Simulation summary

Within rVV10, Ti2SSe3 in Pm (uniaxial strain ∥ [100]: +1.5%) is found to have a theoretical band gap of 0.00 eV.